* silver orthoborate [#155]: r²SCAN enthalpy of formation -0.97 eV/atom
* CaIrCd2 [#63]: r²SCAN enthalpy of formation -0.28 eV/atom
* LaIrGe [#109]: PBE enthalpy of formation -0.83 eV/atom
* Ca10Mn2N7 [#164]: r²SCAN enthalpy of formation -0.86 eV/atom
* Ta5OsB4 [#83], NM calculation: PBE enthalpy of formation -0.65 eV/atom
* MnRu2P [Fm-3m]: r²SCAN enthalpy of formation -0.34 eV/atom
* manganese chloride [#122]: PBE+U enthalpy of formation -1.62 eV/atom; vs lab value: MnCl2 (R-3m): formation enthalpy = -482.3 kJ/mol (298 K)
* calcium hydrogen difluoride [#70]: PBE enthalpy of formation -2.62 eV/atom
* sodium tetrachlorozincate [#82]: r²SCANh enthalpy of formation -1.75 eV/atom
* NiRuF7 [#74]: r²SCAN+U enthalpy of formation -2.06 eV/atom
* RhPt3Zn4 [#139]: r²SCAN enthalpy of formation -0.60 eV/atom
* BaMoO3 [#15]: r²SCAN+U enthalpy of formation -2.61 eV/atom; vs lab value: BaMoO3 (Pm-3m): formation enthalpy = -289 kcal/mol (298 K)
* Fe6SiP2 [#189]: r²SCAN enthalpy of formation -0.24 eV/atom
* PbSbO2I [#63]: vdW-DF-cx enthalpy of formation -1.17 eV/atom
* BiCu3Ir4O12 [#204]: r²SCAN enthalpy of formation -0.82 eV/atom
* KClO4 [I41/amd]: PBE enthalpy of formation -0.61 eV/atom; vs lab value: KClO4 (Pnma): formation enthalpy = -435 kJ/mol
* K2PdO2 [#71]: r²SCAN enthalpy of formation -1.20 eV/atom
* PmRhBi [#62]: r²SCAN enthalpy of formation -0.83 eV/atom
* TlAgF6 [#2]: r²SCAN enthalpy of formation -1.54 eV/atom
* Sc5Ta3N6 [#166]: r²SCAN enthalpy of formation -1.77 eV/atom
* CaRu2As2 [#139]: r²SCAN enthalpy of formation -0.74 eV/atom
* NiMn2(BO3)2 [#18]: r²SCAN enthalpy of formation -2.09 eV/atom
* Cs3Co2Fe3O10 [#5]: r²SCAN+U enthalpy of formation -1.49 eV/atom
* Li2SnBr6 [#148]: r²SCAN+rVV10 enthalpy of formation -1.22 eV/atom